First-principles data

* Si monovacancy in the vicinity of the Si0.75Ge0.25(001)/SiO2 interface with Si0.75Ge0.25 biaxially strained to the Si lattice parameter, 3.5 angstroms inside the Si0.75Ge0.25 from interface 1: HSE06 (remark: one site in one model; shallow levels aren't counted; a nearby site is lower; a lower state of another sort isn't counted; includes a wider rearrangement of the stack) most stable defect charge state with the Fermi energy at the valence-band maximum of Si0.75Ge0.25 0.00 e, stable charge state for the Fermi level at the Si0.75Ge0.25 conduction band minimum -2 e